According to rev-vdW-DF2, Pb2InNbO6 (space group Pmm2, orthorhombic) has an average electron effective mass of 0.45 m0.

According to r2SCAN, Na2TaNbO6 (space group R3, rhombohedral) has an average electron effective mass of 0.76 m0.

At the PBE level, β-Si3N4 (space group P6_3/m, hexagonal) (-0.75% equibiaxial strain in (0001)) shows an average electron effective mass of 0.50 m0. Measurements on Si3N4 (amorphous) find an electron mass of 0.5 m_e (film, approximate value).

At the PBE level, LaSbAl2O6 (space group R32, rhombohedral) shows an average electron effective mass of 0.29 m0.

According to LDA, c-BN has an average electron effective mass of 0.38 m0.

At the PBE+D3 level, SiGe2N4 (space group P2_1/m, monoclinic) (under +6.75% shear between [001] and [010]) shows an average electron effective mass of 0.35 m0.

At the PBE level, Pb2TiSnO6 (space group Pmm2, orthorhombic) ((010) biaxial strain, ε_∥ = +1.5%, ε_⊥ = 0) shows an average electron effective mass of 0.63 m0.

According to PBE, ZrSiO4 (space group Ima2, orthorhombic) (at a pressure of 3 GPa) has an average electron effective mass of 0.75 m0.

According to PBE, Bi2WO6 (space group Cmce, orthorhombic) (uniaxial ε_[001] = +2%, ε_⊥ = 0) (remark: doubtful) has an average electron effective mass of 0.32 m0.

At the PBE level, a sheet of Ga3As3H2 shows an average electron effective mass of 0.10 m0.

According to AM05, In2GaAlN4 (space group Cm, monoclinic) (+1.5% axial strain in the [100] direction) has an average electron effective mass of 0.09 m0.

According to PBEsol, Y3TaO7 (space group Cmcm, orthorhombic) (remark: doubtful) has an average electron effective mass of 0.95 m0.